DFT results

Q: What does hybrid DFT (HSE06) give for Fe substituting for In in c-indium(III) oxide (charge 0, spin 5/2, on the In site with 6 O at a mean 2.19 Å, about C2 symmetry, nucleus: In with 6 O at 2.13 to 2.24 Å, 3.83 Å from the atom with the most spin, mean of 2 alike) (remark: the isotropic part lacks core polarization)?
A: The A(¹¹⁵In) principal value (smallest in magnitude) is 3.22 MHz, the intermediate-magnitude principal value of the ¹¹⁵In hyperfine tensor is 3.52 MHz and the ¹¹⁵In hyperfine A-tensor eigenvalue with the largest absolute value is 5.33 MHz.

Q: What does hybrid DFT (HSE06) give for Sn on In's site next to Zn on Ga's site in InGaZnO4 [P2/m] (Ga and Zn ordered in rows, charge +1, spin 1/2, on the In site with 6 O at a mean 2.19 Å, about Cs symmetry, nucleus: In with 6 O at 2.15 to 2.25 Å, 3.14 Å from the atom with the most spin) (remark: the isotropic part lacks core polarization)?
A: The A(¹¹⁵In) principal value (smallest in magnitude) is -12.9 MHz, the intermediate-magnitude principal value of the ¹¹⁵In hyperfine tensor is -13.0 MHz and the ¹¹⁵In hyperfine A-tensor eigenvalue with the largest absolute value is -14.2 MHz.